First-principles data

Formula  Space group  Case  Method  Remark  Result
L12 Ni₃Ge  -  ε_biax = -4.5% in the (111) plane  HSE06  doubtful: the average over energy may be far from the value at the Fermi level itself, and can even change the other way  density of states within about 0.2 eV of the Fermi energy 0.307 states/eV per atom
Mn₂Fe₂HfZrSi₄  C222  +5.4% shear deformation between [010] and [001]  PBEsol  -  density of states within about 0.2 eV of the Fermi energy 0.604 states/eV per atom; spin polarisation near the Fermi level -30.03 %; maximum site-projected spin moment 1.895 μ_B; elastic strain energy 12.11 meV/atom; shear stress σ_s 5.368 GPa
VTi2SiC4  P3m1  -1% uniaxial strain along [11-20]  HSE12s  -  density of states within about 0.2 eV of the Fermi energy 0.196 states/eV per atom; elastic strain energy 1.025 meV/atom; σ_uniaxial (tensile > 0) -2.803 GPa
CrSnO₂  P6₃/mmc  ε_biax = -0.75% in the (112̄0) plane  optB88-vdW+U  -  density of states within about 0.2 eV of the Fermi energy 0.103 states/eV per atom; spin polarisation near the Fermi level 1.21 %; maximum site-projected spin moment 3.027 μ_B
TaNiGe  P6₃mc  -  r2SCAN+rVV10  -  density of states within about 0.2 eV of the Fermi energy 0.435 states/eV per atom
LaMgAg₂In₂  P3̄m1  in the unit cell of SrMgAg₂In₂  optB86b-vdW  -  density of states within about 0.2 eV of the Fermi energy 0.624 states/eV per atom
Ir2CoAl3  P-3m1  -  HSE06  -  density of states within about 0.2 eV of the Fermi energy 0.208 states/eV per atom
ScMoSnN  P-3m1  -  PBEsol  -  density of states within about 0.2 eV of the Fermi energy 0.547 states/eV per atom; shear modulus (VRH average) 64.99 GPa; E_VRH 170.4 GPa; C11 232.5 GPa; C12 144.3 GPa; C13 86.29 GPa